crystal  symmetry  system  theory  remark  result
gaseous SbF4  -  name: antimony tetrafluoride  PBE0-D3(BJ)//ωB97X-D3(BJ)  not checked against measurements  ionisation energy (vertical) 11.46 eV; AIE 10.00 eV; vertical EA 3.60 eV; EA (adiabatic) 4.53 eV; VDE (anion) 5.21 eV
Sn-doped Ge (Fd-3m, 2.0×10²⁰ cm⁻³, 0.463 at.% substitutional Sn)  -  periodic array of neutral dopants, at the undoped r2SCAN lattice, no spin-orbit coupling, conduction band edge taken at L  TASK on r2SCAN geometries  not checked against measurements  energy shift of the top of the valence band on doping, with the cores of the host atoms lined up 0.006 eV; Bloch spectral weight of the VB edge 100 %; Sn contribution to the valence band maximum 0.7 %; CBM energy of the doped crystal relative to the pristine CBM, after alignment at the host cores 0.006 eV; unfolded weight at the conduction band edge Ec 100 %; Sn-projected weight of the conduction-band edge 0.4 %
melt-quenched amorphous InGaZnO4 (quench rate 3 K/ps)  -  O atom (neighbours Zn at 1.95 Å (which has 4 O), In at 2.01 Å (4 O), In at 2.09 Å (5 O)), defect-free, quenched sample 2, 1 eV broadening, energy scale calibrated to ZnO's measured peak  r2SCAN with a full core hole  such values missed their lab check; a learned potential made the glass  rising-edge energy at 0.25 Mb in the O K-edge absorption spectrum 530.99 eV; center of mass of the O K-edge XAS spectrum between 528 and 548 eV 538.20 eV; position of the 1st of 2 absorption peaks at the O K edge 532.6 eV; absorption peak position E_peak at the O K edge (peak 2 of 2) 539.0 eV
GaN(0001), with OH on three in four of the top Ga atoms and H2O on the rest  -  reaction SiMe3(NMe2) → SiC5H15N(H)* (in which the surface's O-H bond parts, with what it took from the surface in brackets; SiMe3(NMe2) = (dimethylamino)trimethylsilane), 1.05 nm² cell  r2SCAN+rVV10  the polar slab has an unscreened field; the slab has a lower form  d(N–H) of the new bond in the product 1.08 angstrom
anatase TiO2  -  Gd-for-Ti substitution (GdTi)  r2SCAN meta-GGA  this charge state isn't settled  Q_Bader(Gd), q = +3 2.23 e; Q_Bader(Gd), q = +2 2.21 e; Q_Bader(Gd), q = +1 2.21 e
Al  -  Al-vacancy-assisted migration of Al-site Si, path: the lowest for long-range travel  RPBE  a rival form or path lies close; the same calculation in PBEsol missed its lab check  lowest principal component of the activation elastic dipole tensor, transition state minus the orientation average of the ground state (positive if the crystal expands) 0.1 eV; ΔP2 (ΔP1 ≤ ΔP2 ≤ ΔP3), principal values of the saddle-point elastic dipole minus the orientation-averaged ground-state dipole, positive = expansive 0.8 eV; largest eigenvalue of ΔPij = Pij(saddle) − ⟨Pij(ground state)⟩ averaged over orientations (positive for lattice expansion) 3.8 eV
methylated amorphous SiO2 (a model of SiOCH), with 2.8 Si-CH3 and 1.4 OH per nm²  -  reaction O-H* + Hf(NO3)4 → O-Hf(NO3)3* + HNO3, 1.45 nm² cell  optB88-vdW//r2SCAN+rVV10  not checked against measurements; one patch of a glass that a learned potential made; other bonds change too; the product isn't quite the equation's; the slab may have a lower form  reaction energy from the separated reactants to the separated products -0.37 eV
amorphous ternary oxide containing gallium and zinc in a mole ratio of 1 to 5  -  O atom (bonded to 1 Ga and 2 Zn; 3.72 Å from the defect) at interstitial H (charge -1; as H on metal; nearest metals Zn at 1.7 Å, Zn at 1.8 Å, Zn at 2.6 Å, Zn at 3.3 Å and Zn at 3.3 Å)  r2SCAN meta-GGA  not checked against measurements; a learned potential made the glass; usually not the lowest form at this charge; without the cell's charged background, about 0.2 eV higher per unit of positive charge; with the core hole its sign may differ  O 1s binding energy shift in the initial-state approximation, relative to the O mean in the pristine film -0.20 eV; O 1s BE shift (initial state only, same atom, defective minus pristine) -0.02 eV
TiSi  Pnma  B trapped at a vacancy of Si, B next to 2 Si and 7 Ti  RPBE on rescaled r2SCAN geometries  not checked against measurements  Eb of interstitial B to the vacancy (no ZPE, Eb > 0 for attraction) 3.34 eV; B–vacancy binding energy (relative to interstitial B, positive for attraction, with r2SCAN ZPE correction) 3.38 eV
reaction CH3NH* → CH2NH* + H* on θ-CuAl2(001)  -  -  non-spin-polarized r2SCAN+rVV10//rev-vdW-DF2  the same calculation in rev-vdW-DF2 missed its lab check; these minima needn't be the lowest  forward activation energy from the local minimum immediately preceding the transition state 0.785 eV; intrinsic reverse barrier from the local minimum adjoining the transition state on the product side 0.011 eV
beta-Si3N4  P6_3/m  interstitial C atom (C_i), charge +1, spin 1/2, about C1 symmetry, nucleus: Si with 3 N at 1.71 to 1.74 Å and 1 C at 1.82 Å, 1.82 Å from the atom with the most spin  HSE06 hybrid DFT  the isotropic part lacks core polarization  ²⁹Si principal hyperfine coupling constant (smallest in magnitude) 38.7 MHz; ²⁹Si A-tensor principal component of second-largest magnitude 42.0 MHz; largest-magnitude principal value of the ²⁹Si hyperfine tensor 47.6 MHz
gas-phase electron-impact dissociative ionization SiF2(NH3) + e⁻ → NH3⁺ + SiF2 + 2e⁻  -  -  PBE0-D3(BJ)//ωB97X-D3(BJ)  not checked against measurements  0 K thermochemical threshold energy 10.74 eV